Simulation summary

## amorphous oxide with a metal composition of In:Ga:Zn = 3:2:1, O atom (bonded to 3 Ga; 1.75 Å from the defect) at interstitial H (charge +1; as a hydroxyl; nearest metals In at 2.4 Å, In at 2.6 Å, Ga at 2.6 Å, Ga at 2.6 Å and Zn at 2.7 Å)
HSE06 on r²SCAN geometries results
remark: such values missed their lab check; a learned potential made the glass
C_Q(¹⁷O): 4.84 MHz

## vapor-phase oxidative addition (OA) step Ru(CO)3 + SiH2Cl2 → RuH(SiHCl2)(CO)3
collision theory for hard spheres 5 Å across results
remark: not checked against measurements; no saddle was found, and the real rate may be far lower; may be far slower at low pressure
common logarithm of an upper bound on the second-order rate coefficient in cm³ molecule⁻¹ s⁻¹ at 100 °C in the infinite-pressure limit: -9.6
common logarithm of an upper bound on the second-order rate coefficient in cm³ molecule⁻¹ s⁻¹ at 200 °C in the infinite-pressure limit: -9.5
common logarithm of an upper bound on the second-order rate coefficient in cm³ molecule⁻¹ s⁻¹ at 300 °C in the infinite-pressure limit: -9.5
common logarithm of an upper bound on the second-order rate coefficient in cm³ molecule⁻¹ s⁻¹ at 400 °C in the infinite-pressure limit: -9.4

## CoW3B3 in No. 63, structure optimized with r2SCAN, axes chosen so that c > b > a
HSE06 + Boltzmann transport with a constant relaxation time results
remark: the same calculation in r2SCAN missed its lab check on Hall coefficients for a constant mean free path; the mean Hall coefficient's sign depends on the scattering that is assumed
ordinary R_H (B ∥ a, B → 0, 295 K): 10.2 ×10⁻¹⁰ m³/C
ordinary low-field Hall coefficient R_H for B ∥ b at 295 K (negative for electrons): -0.364 ×10⁻¹⁰ m³/C
ordinary Hall resistivity per unit field ρ_H/B at 295 K for weak B along c (negative for electron-like conduction): -9.06 ×10⁻¹⁰ m³/C
directionally averaged low-field Hall coefficient R_0 at T = 295 K: 0.257 ×10⁻¹⁰ m³/C

## hydroxylated α-cristobalite SiO2(101) with 4.9 single silanols per nm², reaction O-H* + Ni(acac)2 → O-Ni(acac)* + Hacac (first ligand exchange), 1.63 nm² slab cell
r²SCAN+rVV10 results
remark: its electronic state is in doubt
q_Bader of the reacting H atom at the TS: 0.66 e
q_Bader of the reacting Ni atom at the TS: 1.20 e